Computed values

With ωB97M-V//PBE0-D3(BJ), we obtain for the gas-phase reaction Cu(EtCp) → Cu + EtCp (remark: not checked against measurements) a bond strength as the dissociation enthalpy at T = 298 K of 221.4 kJ/mol, a Gibbs energy change on reaction at 298 K and 1 bar of 183 kJ/mol, a Gibbs energy change on reaction at 500 K and 1 bar of 156 kJ/mol and a Gibbs energy change on reaction at 700 K and 1 bar of 129 kJ/mol.
Calculations on the gas-phase reaction ZrH3 → ZrH2 + H with PBE0-D3(BJ) (remark: not checked against measurements; a ground state's spin is unsure) yield a bond strength as the dissociation enthalpy at T = 298 K of 290.1 kJ/mol and a ΔS_rxn at 298 K and 1 bar of 107 J/(mol K).
Calculations on the gas-phase reaction AuMe(NCMe) → AuMe + MeCN (NCMe: acetonitrile) with PBE0-D3(BJ) (remark: this method missed its lab check) yield a bond strength as the dissociation enthalpy at T = 298 K of 110.5 kJ/mol and a ΔS_rxn at 298 K and 1 bar of 134 J/(mol K).
Calculations on the gas-phase reaction TiF4(PMe3) → TiF4 + PMe3 with ωB97M(2)//PBE0-D3(BJ) (remark: not checked against measurements) yield a bond strength as the dissociation enthalpy at T = 298 K of 62.2 kJ/mol.
Calculations on the gas-phase reaction Cd(OH) → Cd + OH with r2SCAN-D4//PBE0-D3(BJ) (remark: not checked against measurements) yield a bond strength as the dissociation enthalpy at T = 298 K of 152.5 kJ/mol.
With ωB97M-V//PBE0-D3(BJ), we obtain for the gas-phase reaction HfCl(OiPr)3 → Hf(OiPr)3 + Cl (remark: not checked against measurements) a bond strength as the dissociation enthalpy at T = 298 K of 529.5 kJ/mol, a Gibbs energy change on reaction at 298 K and 1 bar of 484 kJ/mol, a Gibbs energy change on reaction at 500 K and 1 bar of 452 kJ/mol and a Gibbs energy change on reaction at 700 K and 1 bar of 420 kJ/mol.
With PBE0-D3(BJ), we obtain for the gas-phase reaction Se(NEt2)2 → Se(NEt2) + NEt2 (remark: not checked against measurements) a bond strength as the dissociation enthalpy at T = 298 K of 159.8 kJ/mol and a ΔS_rxn at 298 K and 1 bar of 207 J/(mol K).
With CCSD(T)//PBE0-D3(BJ), we obtain for the gas-phase reaction BMe2Cl → BMeCl + Me (remark: not checked against measurements) a bond strength as the dissociation enthalpy at T = 298 K of 434.0 kJ/mol.
Calculations on the gas-phase reaction GaMe2(NEtMe) → GaMe2 + NEtMe with r2SCAN-D4//PBE0-D3(BJ) (remark: not checked against measurements) yield a bond strength as the dissociation enthalpy at T = 298 K of 308.0 kJ/mol.
Calculations on the gas-phase reaction Ca(MeCp)2 → Ca(MeCp) + MeCp with ωB97M(2)//PBE0-D3(BJ) (remark: not checked against measurements) yield a bond strength as the dissociation enthalpy at T = 298 K of 373.1 kJ/mol.
Calculations on the gas-phase reaction V(NtBu)(NMe2)3 → V(NtBu)(NMe2)2 + NMe2 with ωB97M(2)//PBE0-D3(BJ) (remark: not checked against measurements; far from the other functionals) yield a bond strength as the dissociation enthalpy at T = 298 K of 322.4 kJ/mol.
Calculations on the gas-phase reaction Fe(Me-amd)3 → Fe(Me-amd)2 + Me-amd (Me-amd: N,N'-dimethylacetamidinato) with ωB97M-V//PBE0-D3(BJ) (remark: not checked against measurements; a ground state's spin is unsure) yield a bond strength as the dissociation enthalpy at T = 298 K of 171.7 kJ/mol, a Gibbs energy change on reaction at 298 K and 1 bar of 118 kJ/mol, a Gibbs energy change on reaction at 500 K and 1 bar of 78 kJ/mol and a Gibbs energy change on reaction at 700 K and 1 bar of 37 kJ/mol.